DFT results

crystal  symmetry  functional  B0 [GPa]
Zn3PI2Br  Pm, no. 6  r2SCAN+rVV10  34
Ta2Mg3O8  R-3m, no. 166  r²SCAN  124